First-principles data

With DD-PBE0 on HSE06 geometries, we obtain for a defect pair of a Cl-for-O substitution and an O-site vacancy in m-zirconia (charge 0, spin 1/2, on the O site with 3 Zr at a mean 2.09 Å and the O site with 3 Zr at a mean 2.09 Å, about C1 symmetry, nucleus: Zr with 5 O at 2.11 to 2.34 Å and 1 Cl at 2.42 Å, with the most spin) (remark: hardly checked against measurements for such a metal; the orbital term is left out, and may be large; the isotropic part lacks core polarization) an anisotropic component (A∥ − A_iso)/2 of the ⁹¹Zr hyperfine tensor of 12.1 MHz. With DD-PBE0 on HSE06 geometries, we obtain for a defect pair of an Al-for-Hf substitution and a Ta-for-Hf substitution in HZO (HfZrO₄) [Pc] (polar orthorhombic phase, Hf and Zr in alternate (001) planes, charge -1, spin 1/2, about C1 symmetry, nucleus: Zr with 7 O at 2.02 to 2.31 Å, 3.43 Å from the atom with the most spin) (remark: hardly checked against measurements for such a metal; the isotropic part lacks core polarization) an anisotropic component (A∥ − A_iso)/2 of the ⁹¹Zr hyperfine tensor of -0.52 MHz.